DFT results

γ-silicon nitride in Fd-3m, No. 227, +3.6% shear strain between [001] and [110] by DFT-PBEsol => E_strain 11.12 meV per atom, τ_shear 11.93 GPa